crystal; space group; functional; volume [Å³/atom]
ordered Sc0.75Ga0.25N; Cmmm, No. 65; DFT (PBEsol); 10.8
CaIn2Al2; Imm2; DFT-LDA; 23.0